We ran OFR2 on Zr3TiAs4 (space group P3m1) (remark: doubtful: it includes the strain energy of another functional's geometry) and found that its enthalpy of formation is -1.20 eV/atom.
We ran DFT-r2SCAN on Pd$_{5}$AuBi$_{4}$ (space group Immm, orthorhombic) (P = 4 GPa) and found that its lattice parameter along the a axis is 3.835 Å, its cell length b is 8.703 Å, its unit-cell edge length c is 12.33 Å, its density is 12.63 g/cm3, its mean nearest-neighbour distance is 2.782 Å and its minimum first-shell distance around Pd is 2.725 Å.
We ran DFT-r2SCAN on Ti$_{2}$Co$_{3}$Ni$_{2}$Al$_{3}$ (space group P4mm, tetragonal) (P = 8 GPa) and found that its calculated energy gap is 0.00 eV.
When Zn4NiMnGa2 (space group P4/mmm) is calculated with HISS (remark: not the ground state), the net magnetization is 0.58 μ_B/atom.
When ScSiO (space group R-3m, rhombohedral) is calculated with DFT-HSE06, the calculated energy gap is 0.79 eV.
We ran DFT-PBEsol on HfAlNbN3 (space group P3m1) and found that its enthalpy of formation is -1.38 eV/atom.
When V$_{3}$WSi$_{2}$C$_{6}$ (space group P3m1, trigonal) (33% unlike-species pairs, P3m1 ordering) is calculated with MACE-MPA-0 (machine-learned potential), the energy measured from that of the P3m1 ordering with an unlike-pair fraction of 0% is -21.79 meV per atom.
We ran DFT-PBEsol on Cr$_{2}$Co$_{3}$Cu (space group P4/mmm, tetragonal) and found that its volume per atom is 10.5 Å³/atom.
When HgF (space group I4/mmm) (at 1 GPa) is calculated with r2SCAN+D3(BJ), the lowest zone-centre optic mode frequency (negative when imaginary) is 43.80 cm-1.
We ran DFT-PBEsol on Al6N5As (space group R3) (+0.5% biaxial strain in the (0001) plane) and found that its electron band mass is 0.24 m_e.
When Ag$_{6}$AsPO$_{8}$ (space group R3, rhombohedral) (-4.5% (10-10) biaxial strain, out-of-plane dimension fixed) is calculated with DFT-r2SCAN, the electron band mass is 0.51 m_e.
We ran B3PW91 on CuS$_{2}$O$_{7}$ (space group P-1, triclinic) (P = 3 GPa) and found that its largest local magnetic moment (spin contribution) is 0.795 Bohr magnetons.